| Formula | System | Method | Remark | Result |
|---|---|---|---|---|
| an isolated pair of neutral Sr and Y atoms | lowest electronic state found, relative to the separate atoms | scalar-relativistic Hartree-Fock | not checked against measurements | pair potential V(r) at r = 0.7 Å 745.0 eV; pair potential V(r) at r = 0.8 Å 476.3 eV; pair potential V(r) at r = 0.9 Å 315.5 eV; pair potential V(r) at r = 1 Å 213.2 eV; pair potential V(r) at r = 1.1 Å 146.8 eV; pair potential V(r) at r = 1.2 Å 101.9 eV |
| isolated neutral V–I atom pair | ΔE = E<sub>pair</sub> − ΣE_atom, lowest electronic state identified | scalar-relativistic CCSD(T) | not checked against measurements | pair potential V(r) at r = 1.5 Å 22.92 eV; pair potential V(r) at r = 1.6 Å 14.53 eV; pair potential V(r) at r = 1.8 Å 4.786 eV; pair potential V(r) at r = 2 Å 0.170 eV |
| isolated neutral K–Nb atom pair | ΔE = E<sub>pair</sub> − ΣE_atom, lowest electronic state identified | scalar-relativistic Hartree-Fock | not checked against measurements | pair potential V(r) at r = 1.2 Å 63.05 eV; pair potential V(r) at r = 1.3 Å 44.03 eV; pair potential V(r) at r = 1.4 Å 31.10 eV; pair potential V(r) at r = 1.5 Å 22.07 eV; pair potential V(r) at r = 1.6 Å 15.70 eV; pair potential V(r) at r = 1.8 Å 8.107 eV |
| isolated neutral H–Hg atom pair | ΔE = E<sub>pair</sub> − ΣE_atom, lowest electronic state identified | scalar-relativistic MP2 | not checked against measurements | pair potential V(r) at r = 1.3 Å 1.503 eV; pair potential V(r) at r = 1.4 Å 0.647 eV; pair potential V(r) at r = 1.5 Å 0.187 eV; pair potential V(r) at r = 1.6 Å -0.025 eV |
| isolated neutral Kr–Hf atom pair | ΔE = E<sub>pair</sub> − ΣE_atom, lowest electronic state identified | scalar-relativistic Hartree-Fock | not checked against measurements | pair potential V(r) at r = 0.8 Å 541.2 eV; pair potential V(r) at r = 0.9 Å 340.7 eV; pair potential V(r) at r = 1 Å 221.0 eV |
| isolated neutral B–As atom pair | ΔE = E<sub>pair</sub> − ΣE_atom, lowest electronic state identified | scalar-relativistic r²SCAN | not checked against measurements | pair potential V(r) at r = 0.1 Å 11470.1 eV; pair potential V(r) at r = 0.125 Å 7942.0 eV; pair potential V(r) at r = 0.15 Å 5734.4 eV; pair potential V(r) at r = 0.2 Å 3258.2 eV; pair potential V(r) at r = 0.25 Å 2033.2 eV; pair potential V(r) at r = 0.3 Å 1369.7 eV |
| isolated Sr⁰–Sr⁰ atom pair | ΔE = E<sub>pair</sub> − ΣE_atom, lowest electronic state identified | scalar-relativistic LDA | not checked against measurements | pair potential V(r) at r = 0.3 Å 9100.3 eV; pair potential V(r) at r = 0.35 Å 6078.6 eV; pair potential V(r) at r = 0.4 Å 4236.7 eV; pair potential V(r) at r = 0.45 Å 3090.0 eV; pair potential V(r) at r = 0.5 Å 2255.3 eV; pair potential V(r) at r = 0.6 Å 1215.5 eV |
| isolated neutral Li–Mg atom pair | ΔE = E<sub>pair</sub> − ΣE_atom, lowest electronic state identified | scalar-relativistic PBE0 | not checked against measurements | pair potential V(r) at r = 0.6 Å 85.60 eV; pair potential V(r) at r = 0.7 Å 52.60 eV; pair potential V(r) at r = 0.8 Å 33.58 eV; pair potential V(r) at r = 0.9 Å 22.45 eV; pair potential V(r) at r = 1 Å 15.77 eV; pair potential V(r) at r = 1.1 Å 11.60 eV |
| isolated neutral P–Sc atom pair | ΔE = E<sub>pair</sub> − ΣE_atom, lowest electronic state identified | scalar-relativistic CCSD(T) | not checked against measurements | pair potential V(r) at r = 0.15 Å 10958.7 eV; pair potential V(r) at r = 0.2 Å 6279.5 eV; pair potential V(r) at r = 0.25 Å 3990.4 eV; pair potential V(r) at r = 0.35 Å 1886.9 eV; pair potential V(r) at r = 0.4 Å 1327.7 eV; pair potential V(r) at r = 0.45 Å 963.7 eV |
| isolated Ar⁰–Ar⁰ atom pair | ΔE = E<sub>pair</sub> − ΣE_atom, lowest electronic state identified | scalar-relativistic ωB97M-V | the same calculation in r2SCAN missed its lab check on noble gases' repulsion below 80 eV | pair potential V(r) at r = 1 Å 95.45 eV; pair potential V(r) at r = 1.1 Å 65.17 eV; pair potential V(r) at r = 1.2 Å 46.93 eV; pair potential V(r) at r = 1.3 Å 36.13 eV; pair potential V(r) at r = 1.4 Å 27.97 eV; pair potential V(r) at r = 1.5 Å 21.11 eV |
| isolated neutral Kr–Rh atom pair | ΔE = E<sub>pair</sub> − ΣE_atom, lowest electronic state identified | scalar-relativistic r²SCAN | not checked against measurements | pair potential V(r) at r = 2.2 Å 0.581 eV; pair potential V(r) at r = 2.4 Å 0.250 eV; pair potential V(r) at r = 2.6 Å 0.168 eV; pair potential V(r) at r = 2.8 Å 0.034 eV; pair potential V(r) at r = 3 Å -0.017 eV |
| an isolated pair of neutral Ge and Re atoms | lowest electronic state found, relative to the separate atoms | scalar-relativistic CCSD(T) | not checked against measurements; lacks spin-orbit coupling, which matters here | pair potential V(r) at r = 1 Å 179.7 eV; pair potential V(r) at r = 1.1 Å 113.5 eV; pair potential V(r) at r = 1.2 Å 72.65 eV; pair potential V(r) at r = 1.4 Å 29.38 eV; pair potential V(r) at r = 1.6 Å 10.21 eV; pair potential V(r) at r = 1.8 Å 1.784 eV |
| an isolated pair of neutral P and Y atoms | lowest electronic state found, relative to the separate atoms | scalar-relativistic ωB97M-V | not checked against measurements | pair potential V(r) at r = 0.2 Å 10789.9 eV; pair potential V(r) at r = 0.25 Å 6618.9 eV; pair potential V(r) at r = 0.3 Å 4314.1 eV; pair potential V(r) at r = 0.35 Å 2974.1 eV; pair potential V(r) at r = 0.4 Å 2146.4 eV; pair potential V(r) at r = 0.45 Å 1578.3 eV |
| isolated neutral Be–Pt atom pair | ΔE = E<sub>pair</sub> − ΣE_atom, lowest electronic state identified | scalar-relativistic Hartree-Fock | not checked against measurements | pair potential V(r) at r = 0.15 Å 9050.7 eV; pair potential V(r) at r = 0.2 Å 4993.9 eV; pair potential V(r) at r = 0.25 Å 3058.9 eV; pair potential V(r) at r = 0.3 Å 2011.0 eV; pair potential V(r) at r = 0.35 Å 1372.7 eV; pair potential V(r) at r = 0.4 Å 959.0 eV |
| isolated neutral Y–Ba atom pair | ΔE = E<sub>pair</sub> − ΣE_atom, lowest electronic state identified | scalar-relativistic ωB97M-V | not checked against measurements | pair potential V(r) at r = 1.4 Å 64.83 eV; pair potential V(r) at r = 1.5 Å 45.37 eV; pair potential V(r) at r = 1.6 Å 31.86 eV; pair potential V(r) at r = 1.8 Å 15.58 eV; pair potential V(r) at r = 2 Å 7.533 eV; pair potential V(r) at r = 2.2 Å 3.448 eV |
| isolated neutral Na–Re atom pair | ΔE = E<sub>pair</sub> − ΣE_atom, lowest electronic state identified | scalar-relativistic ωB97M-V | not checked against measurements; lacks spin-orbit coupling, which matters here | pair potential V(r) at r = 0.9 Å 149.0 eV; pair potential V(r) at r = 1 Å 97.14 eV; pair potential V(r) at r = 1.1 Å 63.75 eV; pair potential V(r) at r = 1.2 Å 42.41 eV; pair potential V(r) at r = 1.3 Å 28.54 eV; pair potential V(r) at r = 1.4 Å 19.12 eV |
| isolated neutral Ba–Bi atom pair | ΔE = E<sub>pair</sub> − ΣE_atom, lowest electronic state identified | scalar-relativistic PBE0 | not checked against measurements; lacks spin-orbit coupling, which matters here | pair potential V(r) at r = 2 Å 9.848 eV; pair potential V(r) at r = 2.2 Å 3.828 eV; pair potential V(r) at r = 2.4 Å 0.789 eV; pair potential V(r) at r = 2.6 Å -0.616 eV; pair potential V(r) at r = 2.8 Å -1.120 eV |
| an isolated pair of neutral Ge and W atoms | lowest electronic state found, relative to the separate atoms | scalar-relativistic r²SCAN | not checked against measurements; lacks spin-orbit coupling, which matters here | pair potential V(r) at r = 1 Å 177.9 eV; pair potential V(r) at r = 1.1 Å 112.2 eV; pair potential V(r) at r = 1.2 Å 71.44 eV; pair potential V(r) at r = 1.3 Å 45.51 eV; pair potential V(r) at r = 1.4 Å 28.28 eV; pair potential V(r) at r = 1.5 Å 17.07 eV |
| isolated neutral Ca–Hg atom pair | ΔE = E<sub>pair</sub> − ΣE_atom, lowest electronic state identified | scalar-relativistic r²SCAN | not checked against measurements | pair potential V(r) at r = 0.3 Å 9123.5 eV; pair potential V(r) at r = 0.35 Å 6135.0 eV; pair potential V(r) at r = 0.4 Å 4233.4 eV; pair potential V(r) at r = 0.45 Å 2996.0 eV; pair potential V(r) at r = 0.5 Å 2179.0 eV; pair potential V(r) at r = 0.6 Å 1231.5 eV |
| isolated neutral H–Na atom pair | ΔE = E<sub>pair</sub> − ΣE_atom, lowest electronic state identified | scalar-relativistic PBE0 | not checked against measurements | pair potential V(r) at r = 1.2 Å 0.920 eV; pair potential V(r) at r = 1.3 Å -0.058 eV; pair potential V(r) at r = 1.4 Å -0.742 eV |
| isolated neutral In–La atom pair | ΔE = E<sub>pair</sub> − ΣE_atom, lowest electronic state identified | scalar-relativistic r²SCAN | not checked against measurements; r2SCAN's free La atom has a configuration that isn't the lowest in CCSD(T) | pair potential V(r) at r = 1.1 Å 191.9 eV; pair potential V(r) at r = 1.2 Å 128.1 eV; pair potential V(r) at r = 1.3 Å 87.76 eV; pair potential V(r) at r = 1.4 Å 61.10 eV; pair potential V(r) at r = 1.5 Å 42.70 eV; pair potential V(r) at r = 1.6 Å 29.63 eV |
| isolated Sc⁰–Sc⁰ atom pair | ΔE = E<sub>pair</sub> − ΣE_atom, lowest electronic state identified | scalar-relativistic ωB97M-V | not checked against measurements | pair potential V(r) at r = 0.5 Å 906.7 eV; pair potential V(r) at r = 0.6 Å 536.5 eV; pair potential V(r) at r = 0.7 Å 318.5 eV; pair potential V(r) at r = 0.8 Å 189.4 eV; pair potential V(r) at r = 0.9 Å 119.5 eV; pair potential V(r) at r = 1 Å 79.53 eV |
| isolated Zr⁰–Zr⁰ atom pair | ΔE = E<sub>pair</sub> − ΣE_atom, lowest electronic state identified | scalar-relativistic ωB97M-V | not checked against measurements | pair potential V(r) at r = 0.8 Å 492.2 eV; pair potential V(r) at r = 0.9 Å 310.3 eV; pair potential V(r) at r = 1 Å 197.0 eV; pair potential V(r) at r = 1.1 Å 124.5 eV; pair potential V(r) at r = 1.2 Å 78.91 eV; pair potential V(r) at r = 1.3 Å 49.17 eV |
| isolated neutral C–V atom pair | ΔE = E<sub>pair</sub> − ΣE_atom, lowest electronic state identified | scalar-relativistic Hartree-Fock | not checked against measurements | pair potential V(r) at r = 0.1 Å 10065.4 eV; pair potential V(r) at r = 0.125 Å 7058.1 eV; pair potential V(r) at r = 0.15 Å 5192.5 eV; pair potential V(r) at r = 0.2 Å 3037.3 eV; pair potential V(r) at r = 0.25 Å 1894.2 eV; pair potential V(r) at r = 0.3 Å 1247.1 eV |